Calculated properties

With PET-MAD-S 1.6 (machine-learned potential), we obtain for TaHfTeSSe2 (C2/m) (remark: doubtful: it includes the strain energy of another functional's geometry) a formation energy from the elements of -1.13 eV/atom.